Crystal, Space group, Functional, Result
potassium osmate(VI), Pbam, r2SCAN+rVV10, highest zone-centre vibrational wavenumber excluding the longitudinal-optical (LO) shift 861 cm-1
Ac8Sn4O3, P4mm, r2SCAN+rVV10, mass per unit volume 8.26 g/cm^3; cohesive energy 5.29 eV atom⁻¹; DOS at the Fermi level 0.305 per eV per atom
Ag2PdO3, C2/m, Boltzmann equation in r2SCAN, fractional contribution of intermode tunnelling to κph at room temperature from the phonon Boltzmann equation in r2SCAN 6.38 %; ratio of maximum to minimum directional lattice thermal conductivity at room temperature from the Boltzmann transport equation with the r2SCAN functional 3.35; minimum principal component of κph(300 K) from the BTE at the r²SCAN level 1.86 W/(m K); mean fractional phonon linewidth at room temperature from r²SCAN Boltzmann transport calculations 2.28 %; Tr(κL)/3 at room temperature from DFT (r2SCAN) and the Boltzmann transport equation 3.59 W/(m K)
luzonite-type InGa3N4, -, "r2SCAN with the gap of HSE06, with independent particles", imaginary refractive index k of the film at 365 nm 0.32; film refractive index at 365 nm 2.49